First-principles data

| Formula | Case | Functional | Remark | Initial-state Bader charge of Ge (no core hole) [e] | Bader atomic charge q(Ge) in the core-hole final state, hole charge counted [e] |
|---|---|---|---|---|---|
| bare Ge(100), with buckled dimers (p(2×2)) | surface Ge atom (bonded to 3 Ge, and to Hf of the adsorbate; 0.3 Å below the adsorbate-free surface's top heavy atom) beside the adsorbed product of the step Hf(NMe2)4 → Hf(NMe2)3* + NMe2*, coverage 0.78 per nm² | r²SCAN on r²SCAN+rVV10 geometries | the product may have lower forms | -0.37 | -0.62 |